According to DFT-LDA, TaNbC$_2$ in R$\bar{3}$m (+2.25% (0001) biaxial strain) has a lattice parameter along the a axis of 3.189 Å, a lattice constant c of 15.04 Å, a density of 11.20 g cm⁻³, a mean NN distance of 2.223 Å, a shortest C–neighbor distance in the first coordination shell of 2.219 Å and a longest C bond length in the first coordination shell of 2.236 Å.
At the PBE+D3(BJ) level, Hf2SSeTe2 in Cm (-3% biaxial strain in the (100) plane) shows a lattice parameter along the a axis of 26.59 Å, a lattice parameter b of 3.649 Å, a lattice constant c of 6.329 Å, a density of 8.006 g cm⁻³, a mean NN distance of 2.651 Å and a shortest Hf–neighbor distance in the first coordination shell of 2.502 Å.
According to r2SCAN meta-GGA, Sc5In2N7 in C2/m (-1.5% biaxial strain in the (001) plane) has a lattice parameter along the a axis of 13.85 Å, a lattice parameter b of 3.183 Å, a lattice constant c of 7.892 Å, a density of 5.665 g cm⁻³, a mean NN distance of 2.228 Å and a shortest N–neighbor distance in the first coordination shell of 2.217 Å.
At the r2SCAN meta-GGA level, a 2D form of ZrPtS$_2$Se$_2$ (uniaxially strained by +1.5% along a shortest lattice vector) shows a lattice parameter along the a axis of 3.730 Å, a lattice parameter b of 6.082 Å, a mean NN distance of 2.472 Å, a vertical distance between the top and bottom atoms of 3.166 Å, a shortest S–neighbor distance in the first coordination shell of 2.421 Å and a longest S bond length in the first coordination shell of 2.592 Å.
In experiments on PtHg2 (P4/mmm), a = 4.68, c = 2.91 Å and the density is 15.6 g/cm³ (PtHg2 type, tetragonal, calculated from lattice parameters). According to r2SCAN meta-GGA, PtHg$_2$ in P4/mmm has a lattice parameter along the a axis of 4.787 Å, a lattice constant c of 2.956 Å, a density of 14.62 g cm⁻³, a mean NN distance of 2.813 Å, a shortest Pt–neighbor distance in the first coordination shell of 2.813 Å and a longest Pt bond length in the first coordination shell of 2.956 Å.
According to DFT (PBEsol), LaAgOTe in P3m1 has a lattice parameter along the a axis of 4.224 Å, a lattice constant c of 6.503 Å, a density of 6.452 g cm⁻³ and a mean NN distance of 2.427 Å.
According to DFT-LDA, GaAlSb2 in Cm (+0.8% biaxial strain in the (001) plane) has a lattice parameter along the a axis of 16.12 Å, a lattice parameter b of 4.335 Å, a lattice constant c of 10.20 Å, a density of 4.947 g cm⁻³, a mean NN distance of 2.636 Å and a shortest Sb–neighbor distance in the first coordination shell of 2.624 Å.
At the DFT (PBEsol) level, Pb3SnTe4 in P4/mmm shows a lattice parameter along the a axis of 4.527 Å, a lattice constant c of 12.84 Å, a density of 7.892 g cm⁻³ and a mean NN distance of 3.188 Å.